Within PBEsol, trigonal Pt₃Pd₂Cu (P3̄m1, #164) is found to have a resistivity times mean free path, ρλ (in the basal plane) of 4.540 10⁻¹⁶ Ω m², a resistivity times mean free path, ρλ (along c) of 7.966 10⁻¹⁶ Ω m², a Poisson's ratio (Hill average) of 0.367, a longitudinal speed of sound in a polycrystal of 4.492 km/s, a transverse speed of sound in a polycrystal of 2.060 km/s and an elastic Debye temperature of 284.7 K.

Sr2CaInN (P4/mmm) was studied in PBEsol, where its resistivity times mean free path, ρλ (in the basal plane) equals 23.77 10⁻¹⁶ Ω m², its resistivity times mean free path, ρλ (along c) equals 15.13 10⁻¹⁶ Ω m², its Poisson's ratio (Hill average) equals 0.230, its longitudinal speed of sound in a polycrystal equals 4.406 km/s, its transverse speed of sound in a polycrystal equals 2.610 km/s and its elastic Debye temperature equals 287.8 K.

Within LDA, IrPt (R-3m) (on the lattice of IrRh) is found to have a resistivity times mean free path, ρλ (in the basal plane) of 4.149 10⁻¹⁶ Ω m² and a resistivity times mean free path, ρλ (along c) of 3.686 10⁻¹⁶ Ω m².

Within PBEsol, trigonal BaYZn₂Ge₂ (P3̄m1, #164) is found to have a resistivity times mean free path, ρλ (in the basal plane) of 13.85 10⁻¹⁶ Ω m², a Poisson's ratio (Hill average) of 0.227, a longitudinal speed of sound in a polycrystal of 4.415 km/s, a transverse speed of sound in a polycrystal of 2.625 km/s and an elastic Debye temperature of 304.9 K.

Within r2SCAN, Mg2PtPd (I4/mmm) is found to have a resistivity times mean free path, ρλ (in the basal plane) of 14.17 10⁻¹⁶ Ω m² and a resistivity times mean free path, ρλ (along c) of 9.210 10⁻¹⁶ Ω m².

Within r2SCAN, SrCuSb (P-6m2) (on the lattice of SrPtSb) is found to have a resistivity times mean free path, ρλ (in the basal plane) of 86.72 10⁻¹⁶ Ω m² and a resistivity times mean free path, ρλ (along c) of 112.7 10⁻¹⁶ Ω m².

Sc2SiTe (R3m) (on the lattice of Sc2GeTe) was studied in r2SCAN, where its resistivity times mean free path, ρλ (in the basal plane) equals 69.52 10⁻¹⁶ Ω m² and its resistivity times mean free path, ρλ (along c) equals 48.30 10⁻¹⁶ Ω m².

trigonal TiAgAl₃ (P3m1, #156) was studied in PBEsol, where its resistivity times mean free path, ρλ (in the basal plane) equals 15.86 10⁻¹⁶ Ω m², its resistivity times mean free path, ρλ (along c) equals 8.456 10⁻¹⁶ Ω m², its Poisson's ratio (Hill average) equals 0.322, its longitudinal speed of sound in a polycrystal equals 5.743 km/s, its transverse speed of sound in a polycrystal equals 2.940 km/s and its elastic Debye temperature equals 375.6 K.